DFT results

According to rev-vdW-DF2, the reaction HI* → H* + I* on Al/Ni-terminated NiAl(110) precovered with 7.5 I per nm² (0.94 nm² cell) (remark: not checked against measurements; the layer rearranges into a higher form than its reference, and a lower one may exist) has a ΔE<sub>r</sub> (each adsorbed species calculated separately) of -0.21 eV.

At the r²SCAN+rVV10//rev-vdW-DF2 level, the AlH<sub>2</sub>* + CuI* → AlH<sub>2</sub>I* + Cu* step on the (101) facet of θ-phase CuAl<sub>2</sub> with Al/Cu termination (remark: this method puts whole depositions too far uphill) shows a ΔE<sub>r</sub> (each adsorbed species calculated separately) of 0.10 eV.